Computed values

free-standing rock-salt (Fm-3m) AlN(110) slab with 10 cation layers, 2×2 cell, with 2 H2O taken up on each face per 46 Å² cell by r2SCAN+rVV10 (remark: not checked against measurements) => average bond distance in metal layer 1 counting inward from the surface (mean of top and bottom) 1.973 Å, average bond distance in metal layer 2 counting inward from the surface (mean of top and bottom) 1.982 Å, average bond distance in metal layer 3 counting inward from the surface (mean of top and bottom) 2.017 Å, average bond distance in metal layer 4 counting inward from the surface (mean of top and bottom) 2.013 Å, average bond distance in metal layer 5 counting inward from the surface (mean of top and bottom) 2.015 Å
vacuum-separated Hf0.5Zr0.5O2 (100) slab containing 6 cation planes and constructed from the antipolar orthorhombic structure (space group Pbca), indexed on a 10.0 × 5.2 × 5.1 Å cell, Hf and Zr in alternate planes, with 1 HCl taken up on each face per 27 Å² cell by r2SCAN+rVV10 (remark: not checked against measurements) => average bond distance in metal layer 1 counting inward from the surface (mean of top and bottom) 2.159 Å, average bond distance in metal layer 2 counting inward from the surface (mean of top and bottom) 2.141 Å, average bond distance in metal layer 3 counting inward from the surface (mean of top and bottom) 2.142 Å
free-standing Al2O3(-201) (θ parent phase, C2/m, thickness of 6 cation layers), indexed on a 11.8 × 2.9 × 5.6 Å cell, 2×1 cell, with 2 H2O taken up on each face per 41 Å² cell by r2SCAN+rVV10 (remark: not checked against measurements) => average bond distance in metal layer 1 counting inward from the surface (mean of top and bottom) 1.845 Å, average bond distance in metal layer 2 counting inward from the surface (mean of top and bottom) 1.843 Å, average bond distance in metal layer 3 counting inward from the surface (mean of top and bottom) 1.852 Å
isolated slab of 6 cation layers cleaved from bulk brookite TiO2 parallel to (111), indexed on a 9.2 × 5.4 × 5.1 Å cell, bare by r2SCAN+rVV10 (remark: not checked against measurements) => average bond distance in metal layer 1 counting inward from the surface (mean of top and bottom) 1.900 Å, average bond distance in metal layer 2 counting inward from the surface (mean of top and bottom) 1.940 Å, average bond distance in metal layer 3 counting inward from the surface (mean of top and bottom) 1.943 Å
freestanding (0001)-oriented film of wurtzite ZnO (P63mc, 10 cation layers thick), 2×2 cell, with 2 × (F⁻ added on the positive face and H⁺ added on the negative face) per 36 Å² cell by r2SCAN+rVV10 (remark: not checked against measurements) => average bond distance in metal layer 1 counting from the positively polarised surface 2.020 Å, average bond distance in metal layer 2 counting from the positively polarised surface 1.975 Å, average bond distance in metal layer 3 counting from the positively polarised surface 1.971 Å, average bond distance in metal layer 4 counting from the positively polarised surface 1.971 Å, average bond distance in metal layer 5 counting from the positively polarised surface 1.971 Å, average bond distance in metal layer 6 counting from the positively polarised surface 1.970 Å